Task: estimate the r2SCAN+rVV10 result for a surface Al atom (bonded to 6 O; 3.5 Å below the adsorbate-free surface's top heavy atom) beside intact adsorbed CH2 on Al₂O₃ (amorphous, 7.2 surface OH per nm²) (coverage 0.90 per nm²) (remark: one small patch, and a learned potential made the glass; the surface is metastable, as it has a lower form; at best metastable, as a reacted form is lower; a bond of the surface opens).
Answer: shortest Al–O bond length 1.77 angstrom and longest Al–O bond 2.19 angstrom